Computed values

Q: What does rVV10 give for an isolated sheet of CrPd2O6 (space group C2/m) (1L)?
A: The work function is 7.4 eV.

Q: What does DFT (LDA) give for the CaCuIn (10-10) surface (space group P-62m) (thickness t = 6.4 Å)?
A: The work function is 3.0 eV.

Q: What does r2SCAN+SOC give for the ScRu2P2 (100) surface (space group I4/mmm) (thickness t = 6.0 Å)?
A: The work function is 4.5 eV.

Q: What does hybrid DFT (HSE06) give for the Sc2O (101) surface (space group I41/amd) (thickness t = 11.9 Å)?
A: The work function is 3.1 eV.